Computed values

Compound & Symmetry & Case & Theory & Result \\
\hline
CuCd2GaS4 & Cm & on the lattice of CuCd2GaSe4 & DFT (PBE) & avg. NN distance r$_{NN}$ 2.424 Å; average nearest-neighbor distance at the 4-coordinate S site 2.590 Å \\
Sr$_{2}$ZnBi$_{2}$ & Ibam, No. 72 & same cell size and shape as Ba$_{2}$ZnBi$_{2}$ & DFT (PBE) & avg. NN distance r$_{NN}$ 3.116 Å; average nearest-neighbor distance at the 8-coordinate Sr site 3.602 Å \\
ordered PbGeSeTe$_{0.5}$S$_{0.5}$ & Pm, No. 6 & same cell size and shape as Sn$_{2}$Ge$_{2}$Se$_{2}$TeS & rVV10 & avg. NN distance r$_{NN}$ 2.735 Å; average first-shell bond length around the Pb site 3.219 Å \\
GaAlNAs & P3m1, No. 156 & same cell size and shape as GaAlNP & DFT (PBEsol) & avg. NN distance r$_{NN}$ 2.022 Å; average nearest-neighbor distance at the 4-coordinate As site 2.325 Å \\
Hf$_{3}$NbO$_{8}$ & Amm2, No. 38 & (001) biaxial strain, ε$_{∥}$ = +2.25%, ε$_{⊥}$ = 0 & DFT (PBE) & avg. NN distance r$_{NN}$ 2.073 Å; minimum first-shell distance around O 2.050 Å; longest O bond length in the first coordination shell 2.109 Å \\
Zn$_{2}$NBr & Pnma, No. 62 & (100) biaxial strain, ε$_{∥}$ = +2.4%, ε$_{⊥}$ = 0 & DFT (PBE) & avg. NN distance r$_{NN}$ 2.109 Å; minimum first-shell distance around N 1.913 Å; longest N bond length in the first coordination shell 1.965 Å \\
Zr$_{2}$O$_{3}$S & Pmm2, No. 25 & same cell size and shape as Zr$_{2}$O$_{3}$Se & DFT (PBE) & avg. NN distance r$_{NN}$ 2.120 Å; average nearest-neighbor distance at the 4-coordinate S site 2.763 Å \\
SrRuO$_{3}$ & Imma, No. 74 & +4.5% [010]/[100] shear strain & DFT (PBEsol) & avg. NN distance r$_{NN}$ 2.075 Å; minimum first-shell distance around Sr 2.465 Å; longest Sr bond length in the first coordination shell 2.699 Å \\
Li$_{3}$AuBr$_{4}$ & I4/mmm, No. 139 & same cell size and shape as Li$_{3}$AuCl$_{4}$ & DFT (PBE) & avg. NN distance r$_{NN}$ 2.590 Å; average first-shell bond length around the Br site 2.645 Å \\
CdSnSb$_{2}$ & R3m, No. 160 & (0001) biaxial strain, ε$_{∥}$ = -4.5%, ε$_{⊥}$ = 0 & DFT (PBEsol) & avg. NN distance r$_{NN}$ 2.698 Å; minimum first-shell distance around Sb 2.647 Å; longest Sb bond length in the first coordination shell 2.824 Å \\
alpha-CsPbBr$_{3}$ & - & +4.5% [110]/[001] shear strain & DFT (PBEsol) & avg. NN distance r$_{NN}$ 3.172 Å; minimum first-shell distance around Cs 4.093 Å; longest Cs bond length in the first coordination shell 4.225 Å \\
Al$_{2}$S$_{3}$ & Cc, No. 9 & same cell size and shape as Ga$_{2}$S$_{3}$ & DFT (PBEsol) & avg. NN distance r$_{NN}$ 2.227 Å; average nearest-neighbor distance at the 4-coordinate Al site 2.272 Å \\